DFT results

| Formula | Case | Functional | Remark | Total energy minus that of the polar form [meV per 10-atom cell] |
|---|---|---|---|---|
| CuInP2S6 (monolayer, structure type CuInP2S6) | at +4% biaxial strain, in a form with the mobile ion in the middle plane, moved towards the other metal, on the polar form's lattice | r2SCAN | not checked against measurements | 274.17 |